First-principles data

[DFT-HSE06] 4H-SiC in P6_3mc, hexagonal, rhenium dopant on a silicon site, 4H polytype, charge +2, spin 1/2, on the quasi-cubic site of Si, about C1 symmetry, nucleus: Re with 4 C at 1.94 to 1.95 Å, part of the defect and with the most spin (remark: transition-metal guests' couplings missed their lab check; the orbital term is left out, and may be large): axial ¹⁸⁷Re hyperfine coupling b (A∥ = a + 2b) = -166 MHz